Computed values

K₂Mg(H₂P₂O₇)₂·2H₂O in #2; r2SCAN meta-GGA; electron mass (at 19° from a): 0.51 m_e; electron mass (at 22° from c): 0.54 m_e; electron mass (at 25° from b): 0.56 m_e